First-principles data

Calculations on an O atom (neighbours Ga at 1.88 Å (which has 3 O), Zn at 2.04 Å (4 O), Zn at 2.10 Å (4 O), Zn at 2.16 Å (5 O); 3.1 Å from the defect) at an O vacancy (charge +1; the missing O was bonded to 1 Ga and 2 Zn; nearest metals Zn at 1.7 Å, Ga at 1.7 Å, Zn at 2.3 Å, Zn at 2.6 Å and Ga at 3.3 Å) in amorphous phase of In-Ga-Zn-O with 1:3:6 cation stoichiometry with r²SCAN (remark: not checked against measurements; a learned potential made the glass; this form is never the stable one in HSE06) yield an oxygen-17 isotropic hyperfine coupling (HFC) of -31.0 MHz, a smallest-magnitude principal value of the ¹⁷O hyperfine tensor of -17.8 MHz, a principal ¹⁷O HFCC (middle in magnitude) of -18.0 MHz and a principal ¹⁷O hyperfine coupling constant of largest magnitude of -57.1 MHz.